When niobium substituting for tantalum in cubic double perovskite TaAlSr2O6 (1 in every 4 substituted) is calculated with PBEsol, the lattice parameter a is 7.768 angstrom, the ⟨d_NN⟩ (dopant site, 6-fold coordination) is 1.976 angstrom and the ΔV/V (per-atom volumes) is -0.040 %. We ran PBEsol on a (11-20) thin film of InSc2S (thickness ≈ 9 Å, indices referred to the ordered cell) and found that its lattice parameter a is 6.075 angstrom, its lattice constant b is 7.889 angstrom, its mean NN distance is 2.585 angstrom and its thickness between the outermost atoms is 7.474 angstrom. When gallium substituting for silicon (6-fold site) in HfGe2Si3N8 (space group C2/m) (1 in every 6 substituted) is calculated with r²SCAN, the lattice parameter a is 10.04 angstrom, the lattice constant b is 5.829 angstrom, the cell length c is 5.768 angstrom, the ⟨d_NN⟩ (dopant site, 6-fold coordination) is 2.071 angstrom and the ΔV/V (per-atom volumes) is 1.670 %. We ran r²SCAN on CoPt4Ni3Si8 (space group Pm) and found that its lattice parameter a is 5.349 angstrom, its lattice constant b is 3.449 angstrom and its cell length c is 11.64 angstrom. We ran r²SCAN on gallium substituting for indium in BiInAu2Ba (space group I-4m2) (1 in every 5 substituted) and found that its lattice parameter a is 4.750 angstrom, its cell length c is 12.14 angstrom, its ⟨d_NN⟩ (dopant site, 4-fold coordination) is 2.737 angstrom and its ΔV/V (per-atom volumes) is -1.013 %. When Ni3Co3ZrGe6 (space group P31m) is calculated with r²SCAN, the lattice parameter a is 5.057 angstrom and the cell length c is 7.695 angstrom. We ran HSE06+D3 on Mo2Nb2O11 (space group R-3m) and found that its lattice parameter a is 5.619 angstrom, its cell length c is 25.49 angstrom, its density is 3.958 g/cc, its mean NN distance is 1.792 angstrom and its average interlayer spacing is 8.498 angstrom. We ran r²SCAN on tungsten substituting for niobium in Mo2NbHfN4 (space group P3m1) (1 in every 4 substituted) and found that its lattice parameter a is 2.961 angstrom, its cell length c is 11.09 angstrom, its ⟨d_NN⟩ (dopant site, 6-fold coordination) is 2.162 angstrom and its ΔV/V (per-atom volumes) is -0.368 %. We ran PBEsol on copper substituting for cobalt in Al2AgCo (space group I-4m2) (1 in every 9 substituted) and found that its lattice parameter a is 3.674 angstrom, its cell length c is 8.115 angstrom, its ⟨d_NN⟩ (dopant site, 12-fold coordination) is 2.730 angstrom and its ΔV/V (per-atom volumes) is 0.715 %. We ran r²SCAN on V substituting for Pd in PdSe2 (space group Pa-3) (1 in 8) and found that its lattice parameter a is 6.198 angstrom, its ⟨d_NN⟩ (dopant site, 6-fold coordination) is 2.469 angstrom and its ΔV/V (per-atom volumes) is -1.873 %. When tantalum substituting for titanium in ordered Hf0.2Ti0.8C (space group I4/m) (1 in every 12 substituted) is calculated with r²SCAN, the lattice parameter a is 6.965 angstrom, the cell length c is 4.415 angstrom, the ⟨d_NN⟩ (dopant site, 6-fold coordination) is 2.204 angstrom and the ΔV/V (per-atom volumes) is 0.609 %. When TiZr2S2Se4 (space group P3m1) is calculated with r²SCAN+D3(BJ), the lattice parameter a is 3.672 angstrom and the cell length c is 18.02 angstrom. When magnesium substituting for tantalum (site 1 of 2) in 6R-TaS2 (1 in every 8 substituted) is calculated with r²SCAN+rVV10, the lattice parameter a is 3.388 angstrom, the cell length c is 35.88 angstrom, the ⟨d_NN⟩ (dopant site, 6-fold coordination) is 2.488 angstrom and the ΔV/V (per-atom volumes) is 2.402 %. We ran PBEsol on cadmium substituting for silver (site 1 of 3) in Ag3Co5Ti2 (space group P3m1) (16.7% Cd substitution) and found that its lattice parameter a is 2.663 angstrom, its cell length c is 22.12 angstrom, its ⟨d_NN⟩ (dopant site, 12-fold coordination) is 2.722 angstrom and its ΔV/V (per-atom volumes) is 0.828 %. We ran r²SCAN on Ga2In4P3Sb3 (space group P1) and found that its lattice parameter a is 6.076 angstrom, its lattice constant b is 6.112 angstrom and its cell length c is 9.536 angstrom. We ran r²SCAN on B substituting for Ge in Ba2MgGe2O7 (space group P-421m) (1 in 4) and found that its lattice parameter a is 8.282 angstrom, its cell length c is 5.494 angstrom, its ⟨d_NN⟩ (dopant site, 4-fold coordination) is 1.481 angstrom and its ΔV/V (per-atom volumes) is -3.676 %.